First-principles data

r²SCAN-D4/SMD//B3LYP-D4 gives the aqueous reaction with reactants HF and SiH2F2 and products SiHF3 and H2 (undissociated species, c = 1 mol/L, pure H2O as implicit solvent only) (remark: checked against only a few measurements; the continuum hydrates HF too weakly) a ΔG of reaction (25 °C) of -126.5 kJ/mol. r²SCAN-D4/SMD//B3LYP-D4 gives the aqueous reaction with reactants HBr and GaCl2(SbH2)(H2O) and products GaBrCl2(H2O) and SbH3 (undissociated species, c = 1 mol/L, pure H2O as implicit solvent only) (remark: checked against only a few measurements) a ΔG of reaction (25 °C) of -54.5 kJ/mol.